DFT results

CsBa2GeO4F [I4/mcm, no. 140] | HSE06 | calculated Eg^dir: 6.01 eV
Li6PdSc2O7 [P-1, no. 2] | HSE06 | calculated Eg^dir: 4.20 eV | calculated SOC-corrected band gap: 4.04 eV